DFT results

When Mn solute atom in the Σ9 (114)/[1-10] symmetric tilt GB of face-centred cubic Rh (replacing rhodium 1.7 Å from the grain-boundary plane, one solute atom for every 1.23 nm²) is calculated with r²SCAN (remark: this method missed its lab check), the segregation energy from a substitutional site in bulk Rh (negative if bound) is -0.08 eV.